Simulation summary

B4AsP3 (No. 215) was studied in PET-OMat-S (machine-learned potential), where its bulk elastic modulus equals 142 GPa. Ni5AuSn6 (R-3) was studied in PET-OMat-S (machine-learned potential), where its bulk elastic modulus equals 106 GPa. Zn5CdTe5Se (No. 8) was studied in PET-MAD-S 1.6 (machine-learned potential), where its bulk elastic modulus equals 46 GPa. VAuAl (P63/mmc) was studied in DFT-HSE06 (remark: not the ground state), where its bulk elastic modulus equals 125 GPa. Within SevenNet-l3i5+D3(BJ) (machine-learned potential), calcium indium oxide (CaIn2O4) (No. 63) is found to have a bulk elastic modulus of 135 GPa. CaZn2Sn (No. 225) was studied in DFT-PBEsol, where its bulk elastic modulus equals 49 GPa. Li2ScGaS4 (I-4) was studied in DFT-PBEsol, where its bulk elastic modulus equals 42 GPa. Cu2CdSiO3Se (No. 8) was studied in DFT-PBEsol, where its bulk elastic modulus equals 107 GPa. Within rVV10, Pt2Br5ClI2 (Cm) is found to have a bulk elastic modulus of 29 GPa. TiVGe (Pmmn) was studied in PET-OMAD-S (machine-learned potential) (remark: doubtful: it relaxed to a cell whose proportions differ from the given one's by over 8%), where its bulk elastic modulus equals 150 GPa. PbSn3Te2Se2 (No. 65) was studied in MACE-MPA-0 (machine-learned potential), where its bulk elastic modulus equals 40 GPa. Within DFT-HSE06, LaRu2B2 (I4/mmm) (remark: doubtful: the cell is unstable against strain in DFT) is found to have a bulk elastic modulus of 131 GPa.